Calculated properties

When a freestanding (101)-oriented ZrO2 thin film 12 cation layers thick, cut from the ferroelectric orthorhombic Pca2_1 phase (polar axis c, 1×2 cell, with 1 × (O²⁻ added on the positive face and O²⁻ taken off on the negative face) per 74 Å² cell) is calculated with r2SCAN+rVV10 (remark: not checked against measurements; rough, as the bare film leaves this phase), the energy change from the bare film (per pair of charges put on the faces, negative if favorable) is -1.169 eV.
We ran PBEsol on r2SCAN+rVV10 geometries on a freestanding Hf0.5Zr0.5O2 membrane with (112) faces and 8 cation layers, derived from the tetragonal P42/nmc polymorph (indexed on a 3.6 × 3.6 × 5.2 Å cell, Hf and Zr in alternate planes, with 5 H2O taken up on each face per 37 Å² cell) (remark: the same calculation in r2SCAN+rVV10 missed its lab check; the film left that phase as it relaxed, and what it became depends on the search; rough, as the bare film leaves this phase) and found that its energy change from the bare film (per H2O taken up, negative if favorable) is -1.194 eV.